r²SCAN run on Sr4GeTeI2 in P2/m, No. 10 finished: m_e* = 0.37 mₑ
r²SCAN run on ScLiFr2Br2Cl4 in I4/mmm, No. 139 (remark: doubtful) finished: m_e* = 2.93 mₑ
rev-vdW-DF2 run on Ag3TiF7 in R3m finished: m_e* = 0.66 mₑ
r²SCAN run on ZnIn4P4S in R3m finished: m_e* = 0.10 mₑ
TASK run on Rb2Sr2AsSb in P4mm (remark: doubtful) finished: m_e* = 0.32 mₑ
optB88-vdW run on Ga2InB2As5 in Imm2, No. 44 finished: m_e* = 0.21 mₑ
GGA-PBEsol run on GaAgMg2Te4 in I-42m, No. 121 finished: m_e* = 0.12 mₑ
LDA run on OsTaLiGe in F-43m, No. 216 finished: m_e* = 0.35 mₑ
HSE06 run on NaCuHgGeSSe3 in P1 finished: m_e* = 0.13 mₑ
PBEsol+SOC run on TaAgCl6 in R-3, No. 148 finished: m_e* = 1.21 mₑ
r2SCAN-L run on Mg3SSe2 in P3m1, No. 156 finished: m_e* = 0.25 mₑ
AK13 run on HfIn2MgO6 in R3, No. 146 finished: m_e* = 0.43 mₑ
r2SCAN+D3(BJ)-ATM run on Al3In4P6As in Cm, No. 8 (remark: doubtful) finished: m_e* = 0.14 mₑ
GGA-PBEsol run on InCuZnMgS4 in I-4, No. 82 finished: m_e* = 0.15 mₑ
HLE17 run on ordered PbS0.25Se0.25Te0.5 in R3m, No. 160 (remark: doubtful) finished: m_e* = 0.21 mₑ
GGA-PBEsol run on Na3KCs2F6 in C2, No. 5 finished: m_e* = 0.51 mₑ
TPSS run on ordered Sc0.4In0.4Ga0.2N in R-3m, No. 166 finished: m_e* = 0.19 mₑ
r²SCAN run on Al2InNP2 in P3m1, No. 156 finished: m_e* = 0.13 mₑ
r2SCAN-L run on Y2SnMoO8 in I-4 (remark: doubtful) finished: m_e* = 3.84 mₑ
WC run on TaScCa2O6 in I4/m, No. 87 (remark: doubtful) finished: m_e* = 0.91 mₑ
WC run on HfSr4Ge3O12 in P-1, No. 2 finished: m_e* = 0.39 mₑ
r2SCAN+rVV10 run on ordered MgSi0.5Ge0.5As2 in I-4, No. 82 finished: m_e* = 0.53 mₑ
GGA-PBEsol run on ScLaLiNaTe4 in P2/m, No. 10 (remark: doubtful) finished: m_e* = 0.47 mₑ
r2SCAN+rVV10 run on NiHf2S4 in Cm, No. 8 (remark: doubtful: the gap is so narrow that the bands may be inverted) finished: m_e* = 0.72 mₑ